Simulation summary

DFT (PBEsol) gives a (010) surface slab of Co5NiGa6 (t_film ≈ 12 Å, surface ∥ parent {110}_cubic, outermost Co → Ru) a N(E) within ~0.2 eV of EF of 0.598 states/eV per atom.
r2SCAN meta-GGA predicts that the (101) surface of TiZn [P4/mmm] (18.0 Å thick layer) has a N(E) within ~0.2 eV of EF of 1.119 states/eV per atom.
r2SCAN meta-GGA gives Mg3La [P6_3/mmc] a N(E) within ~0.2 eV of EF of 0.883 states/eV per atom.
MVS gives the (100) surface of SrRuIrSi2 [I-4m2] (12.5 Å film) a N(E) within ~0.2 eV of EF of 0.464 states/eV per atom.
r2SCAN meta-GGA gives the (10-10) surface of Hf3Ir2CuAl3 [P-62m] (6.2 Å film) (remark: doubtful) a N(E) within ~0.2 eV of EF of 0.631 states/eV per atom.
HSE06 hybrid DFT gives the (001) surface of RuIr [Pmma] (14.1 Å thick layer) a N(E) within ~0.2 eV of EF of 0.780 states/eV per atom.
TM predicts that Ti4Ru [R-3m] has a N(E) within ~0.2 eV of EF of 0.959 states/eV per atom.
HSE06 hybrid DFT predicts that the (001) surface of V10Mo [C2/m] (11.2 Å thick layer) has a N(E) within ~0.2 eV of EF of 0.978 states/eV per atom.
DFT (PBEsol) predicts that the (10-10) surface of ScS [P63/mmc] (9.2 Å film) has a N(E) within ~0.2 eV of EF of 0.617 states/eV per atom.
DFT (PBEsol) gives the (10-10) surface of Au6GeBi2 [P-3m1] (10.1 Å thick layer) a N(E) within ~0.2 eV of EF of 0.355 states/eV per atom.
DFT (PBEsol) gives a (0001) surface slab of Ti6Al2O (thickness t ≈ 9 Å (ordered-cell indices), Hf substitution at the outermost Ti sites) a N(E) within ~0.2 eV of EF of 1.105 states/eV per atom.
r2SCAN meta-GGA gives the (10-10) surface of MgGdAg [P-62m] (13.2 Å film) (remark: not the ground state) a N(E) within ~0.2 eV of EF of 0.743 states/eV per atom and a spin polarisation of the electronic states near the Fermi level of 29.71 %.
r2SCAN-L predicts that Ba2Ir2BGe2 [C2/m] has a N(E) within ~0.2 eV of EF of 0.364 states/eV per atom.
r2SCAN+D3(BJ)-ATM gives the (001) surface of Sc3Te4 [C2/m] (18.8 Å film) a N(E) within ~0.2 eV of EF of 0.507 states/eV per atom.
r2SCAN+SOC predicts that Sc3Ru2Al [P4/mmm] has a N(E) within ~0.2 eV of EF of 0.466 states/eV per atom.
HSE06 hybrid DFT predicts that the (100) surface of LaScRhSi2 [I-4m2] (4.2 Å thick layer) (remark: doubtful) has a N(E) within ~0.2 eV of EF of 0.508 states/eV per atom.
r2SCAN meta-GGA gives the (100) surface of SrScIn [P4/nmm] (7.4 Å film) a N(E) within ~0.2 eV of EF of 0.870 states/eV per atom.
r2SCAN meta-GGA predicts that the (110) surface of Zr4CN [I4_1md] (5.4 Å thick layer) has a N(E) within ~0.2 eV of EF of 0.771 states/eV per atom.
r2SCAN meta-GGA gives the (100) surface of Fe2NiAs [I-4] (9.1 Å thick layer) a N(E) within ~0.2 eV of EF of 0.688 states/eV per atom, a spin polarisation of the electronic states near the Fermi level of -42.47 % and a largest local magnetic moment (spin contribution) of 2.961 Bohr magnetons.
HISS predicts that the (001) surface of Ti2IrGe2 [C2/m] (8.4 Å thick layer) has a N(E) within ~0.2 eV of EF of 0.293 states/eV per atom.
r2SCAN+SOC predicts that BaCuBi [I4_1md] has a N(E) within ~0.2 eV of EF of 0.079 states/eV per atom.
HSE06 hybrid DFT predicts that BaRh2Ge2 [I4/mmm] has a N(E) within ~0.2 eV of EF of 0.194 states/eV per atom.
r2SCAN meta-GGA gives the (100) surface of LaAuZn2In [I-4m2] (8.7 Å thick layer) (remark: doubtful) a N(E) within ~0.2 eV of EF of 0.477 states/eV per atom.
MS0 gives the (10-11) surface of Sc4HfAl2 [R-3m] (8.2 Å thick layer) a N(E) within ~0.2 eV of EF of 1.334 states/eV per atom.